ZnCaAsI (R-3m) by HSE06 => calculated single-layer band gap 1.51 eV
Pa₂O₂SeS₂ (R-3m) by HSE06 => calculated single-layer band gap 1.58 eV
TiS₂ (R-3m) by HSE06 => calculated single-layer band gap 0.78 eV
NiSbTe3 (C2/m) by HSE06 => calculated single-layer band gap 0.25 eV
AgBSe₂ (P-1) by HSE06 => calculated single-layer band gap 2.59 eV
SnCaI₄ (P2/m) by HSE06 => calculated single-layer band gap 3.12 eV
C₆H₈KNO₄ (C2/c) by HSE06 => calculated single-layer band gap 4.15 eV
TaSe (R-3m) by r2SCAN+rVV10 => calculated single-layer band gap 0.00 eV
BSe (R3m) by HSE06 => calculated single-layer band gap 3.47 eV
HfSiTe4 (Cmc21) by HSE06 => calculated single-layer band gap 1.34 eV
ordered PdTe₀.₅Se₁.₅ (C2/m) by HSE06 => calculated single-layer band gap 0.66 eV
MnZrSe4 (P2/m) by r2SCAN+rVV10 => calculated single-layer band gap 0.00 eV
Re₂AgO₈ (P-1) by r2SCAN+rVV10 => calculated single-layer band gap 0.86 eV, calculated monolayer minimum same-spin direct bandgap 1.03 eV, calculated single-layer band gap including spin-orbit interaction 0.85 eV
Sn₂CdO₂Br₂ (C2/m) by HSE06 => calculated single-layer band gap 3.35 eV
RhGe₂Te₂Se₂ (C2/m) by r2SCAN+rVV10 => calculated single-layer band gap 0.00 eV
PdAsTe4 (P2/m) by r2SCAN+rVV10 => calculated single-layer band gap 0.00 eV
SnScTe₃ (P2₁/m) by r2SCAN+rVV10 => calculated single-layer band gap 0.00 eV
FeTa2S6 (Cm) by HSE06 => calculated single-layer band gap 2.03 eV
ZrTeS (C2/m) by HSE06 => calculated single-layer band gap 0.40 eV
SrSbS₂F (P4/nmm) by HSE06 => calculated single-layer band gap 0.68 eV
BiCu₃O₈Se₂Br (Pmmn) by r2SCAN+rVV10 => calculated single-layer band gap 0.80 eV, calculated monolayer minimum same-spin direct bandgap 0.82 eV, calculated single-layer band gap including spin-orbit interaction 0.76 eV
Co₃NiO₈ (R-3m) by HSE06 => calculated single-layer band gap 2.46 eV
PtPdBa₄ (C2/m) by r2SCAN+rVV10 => calculated single-layer band gap 0.00 eV
C₄H₅LiO₂ (C2/c) by HSE06 => calculated single-layer band gap 5.24 eV
Bi₂AsS₂ (C2/m) by HSE06 => calculated single-layer band gap 1.17 eV
Hf₂Ba₃S₇ (Cmmm) by HSE06 => calculated single-layer band gap 1.51 eV
Bi₂BaO₄ (R-3m) by HSE06 => calculated single-layer band gap 3.81 eV
HTeO₃ (Pna2₁) by HSE06 => calculated single-layer band gap 4.17 eV
V₂Te (P4/nmm) by r2SCAN+rVV10 => calculated single-layer band gap 0.00 eV